Relaxed structures from a DFT study of gaseous AlMe2(hmds); name: (bis(trimethylsilyl)amido)dimethylaluminium

They can include metastable forms and fragments. An ion may have rearranged or come apart. Learned potentials proposed many of the starting structures.

The neutral form of AlMe2(hmds) (1 Al, 8 C, 24 H, 1 N and 2 Si atoms, singlet), relaxed in ωB97X-D3(BJ):
36
pbc="F F F"
Al -1.461 1.082 0.112
C -3.236 0.348 -0.234
H -3.553 0.595 -1.264
H -4.003 0.77 0.437
H -3.266 -0.75 -0.143
C -1.239 2.963 0.581
H -1.469 3.118 1.651
H -0.209 3.321 0.419
H -1.923 3.619 0.016
C -0.381 -2.852 0.746
Si 0.16 -1.136 1.262
C -0.966 -0.544 2.652
C 1.924 -1.22 1.884
N -0.015 0.012 0
Si 1.005 0.274 -1.353
C 1.523 -1.338 -2.153
C -0.015 1.281 -2.576
C 2.54 1.251 -0.912
H 0.248 -3.236 -0.072
H -0.315 -3.564 1.586
H -1.424 -2.84 0.39
H -0.665 0.453 3.014
H -2.022 -0.495 2.331
H -0.936 -1.229 3.514
H 2.609 -1.557 1.089
H 2.27 -0.233 2.231
H 2.014 -1.93 2.722
H 0.645 -1.928 -2.46
H 2.144 -1.155 -3.045
H 2.116 -1.952 -1.456
H 0.561 1.515 -3.485
H -0.328 2.251 -2.148
H -0.919 0.732 -2.891
H 2.268 2.214 -0.451
H 3.154 1.459 -1.803
H 3.165 0.701 -0.191

The cation of AlMe2(hmds) (1 Al, 8 C, 24 H, 1 N and 2 Si atoms, charge +1, doublet), relaxed in ωB97X-D3(BJ):
36
pbc="F F F"
Al -1.501 1.115 0.134
C -3.127 0.284 -0.494
H -3.56 0.876 -1.318
H -3.886 0.254 0.306
H -2.98 -0.743 -0.86
C -1.072 2.855 0.855
H -1.741 3.091 1.7
H -0.034 2.935 1.214
H -1.228 3.643 0.098
C -0.428 -2.769 0.76
Si 0.197 -1.133 1.382
C -0.937 -0.39 2.666
C 1.974 -1.153 1.907
N 0.011 -0.014 -0.008
Si 0.992 0.239 -1.488
C 1.497 -1.407 -2.172
C -0.173 1.173 -2.608
C 2.416 1.294 -0.925
H 0.218 -3.18 -0.029
H -0.434 -3.482 1.601
H -1.456 -2.695 0.374
H -0.602 0.608 2.99
H -1.984 -0.324 2.316
H -0.969 -1.027 3.564
H 2.63 -1.543 1.114
H 2.326 -0.151 2.196
H 2.085 -1.812 2.784
H 0.625 -2.03 -2.422
H 2.074 -1.253 -3.098
H 2.138 -1.961 -1.47
H 0.336 1.451 -3.545
H -0.512 2.126 -2.161
H -1.055 0.573 -2.883
H 2.074 2.223 -0.446
H 3.014 1.57 -1.809
H 3.072 0.755 -0.226

The anion of AlMe2(hmds) (1 Al, 8 C, 24 H, 1 N and 2 Si atoms, charge -1, doublet), relaxed in ωB97X-D3(BJ):
36
pbc="F F F"
Al 2.055 0.181 0.251
C 3.042 1.109 -1.234
H 2.922 2.208 -1.208
H 4.125 0.897 -1.173
H 2.697 0.757 -2.224
C 2.066 1.22 1.976
H 1.547 0.664 2.778
H 1.575 2.209 1.894
H 3.101 1.399 2.321
C -2.067 -2.142 -0.31
Si -0.242 -1.806 0.077
C -0.041 -2.277 1.891
C 0.702 -3.051 -0.971
N 0.24 -0.201 -0.233
Si -0.831 1.113 -0.376
C -1.781 1.443 1.223
C -2.124 0.916 -1.746
C 0.052 2.715 -0.819
H -2.296 -3.183 -0.022
H -2.751 -1.483 0.248
H -2.285 -2.035 -1.384
H -0.654 -1.614 2.525
H 1.01 -2.163 2.2
H -0.352 -3.32 2.075
H 0.377 -4.084 -0.751
H 0.53 -2.854 -2.043
H 1.783 -2.971 -0.779
H -2.371 0.563 1.526
H -1.069 1.663 2.036
H -2.47 2.299 1.121
H -2.599 1.892 -1.945
H -2.919 0.201 -1.492
H -1.644 0.577 -2.68
H 0.826 2.988 -0.088
H 0.534 2.637 -1.805
H -0.689 3.532 -0.86

The neutral form of AlMe(hmds) (1 Al, 7 C, 21 H, 1 N and 2 Si atoms, doublet), relaxed in ωB97X-D3(BJ):
32
pbc="F F F"
Al -0.508 -2.038 -0.938
C 0.014 -2.18 -2.835
H -0.884 -2.283 -3.468
H 0.564 -1.282 -3.163
H 0.642 -3.067 -3.021
C 1.896 0.684 1.722
Si 1.437 0.062 0.016
C 1.76 1.416 -1.236
C 2.558 -1.394 -0.386
N -0.201 -0.496 -0.046
Si -1.525 0.312 0.72
C -1.432 2.166 0.46
C -1.608 -0.045 2.555
C -3.114 -0.309 -0.071
H 1.288 1.548 2.03
H 1.768 -0.107 2.478
H 2.953 0.999 1.736
H 1.512 1.074 -2.253
H 2.821 1.716 -1.227
H 1.154 2.311 -1.026
H 2.414 -1.769 -1.412
H 3.615 -1.093 -0.301
H 2.4 -2.23 0.316
H -2.306 2.655 0.922
H -1.431 2.415 -0.612
H -0.53 2.606 0.912
H -0.718 0.33 3.083
H -2.494 0.43 3.008
H -1.674 -1.13 2.735
H -3.124 -0.121 -1.157
H -3.988 0.206 0.361
H -3.261 -1.39 0.094

The cation of AlMe(hmds) (1 Al, 7 C, 21 H, 1 N and 2 Si atoms, charge +1, singlet), relaxed in ωB97X-D3(BJ):
32
pbc="F F F"
Al 0.245 -1.382 -1.183
C -0.272 -2.818 -2.328
H -1.366 -2.941 -2.325
H 0.05 -2.631 -3.365
H 0.183 -3.767 -2.002
C 2.26 0.081 1.784
Si 1.523 0.377 0.117
C 1.953 2.02 -0.611
C 2.354 -0.981 -1.103
N -0.119 -0.105 -0.061
Si -1.643 0.47 0.613
C -1.763 2.304 0.319
C -1.672 0.084 2.433
C -2.963 -0.475 -0.306
H 1.801 0.773 2.51
H 2.076 -0.944 2.142
H 3.344 0.27 1.791
H 1.604 2.115 -1.65
H 3.038 2.203 -0.585
H 1.469 2.817 -0.024
H 2.287 -0.904 -2.207
H 3.369 -0.599 -0.903
H 2.448 -2.051 -0.823
H -2.738 2.683 0.665
H -1.666 2.555 -0.749
H -0.986 2.853 0.875
H -0.862 0.603 2.97
H -2.624 0.412 2.881
H -1.568 -0.996 2.621
H -2.93 -0.272 -1.39
H -3.968 -0.191 0.044
H -2.866 -1.563 -0.149

The anion of AlMe(hmds) (1 Al, 7 C, 21 H, 1 N and 2 Si atoms, charge -1, singlet), relaxed in ωB97X-D3(BJ):
32
pbc="F F F"
Al 0.007 -2.442 -0.845
C -1.91 -2.427 -1.597
H -2.48 -1.481 -1.532
H -2.469 -3.189 -1.015
H -1.933 -2.777 -2.649
C 1.07 2.079 -1.004
Si -0.231 0.706 -1.111
C -0.231 0.227 -2.935
C -1.893 1.527 -0.755
N 0.114 -0.624 -0.099
Si 0.754 -0.406 1.466
C -0.037 1.046 2.391
C 2.619 -0.117 1.479
C 0.444 -1.898 2.572
H 0.797 2.904 -1.685
H 2.054 1.693 -1.318
H 1.181 2.499 0.007
H 0.704 -0.296 -3.198
H -1.07 -0.435 -3.194
H -0.3 1.135 -3.559
H -2.092 2.347 -1.467
H -1.921 1.944 0.264
H -2.707 0.79 -0.841
H 0.399 1.125 3.402
H -1.121 0.878 2.502
H 0.104 2.014 1.887
H 3.01 -0.048 2.509
H 3.118 -0.96 0.974
H 2.891 0.807 0.944
H -0.634 -2.116 2.644
H 0.939 -2.797 2.172
H 0.826 -1.705 3.59
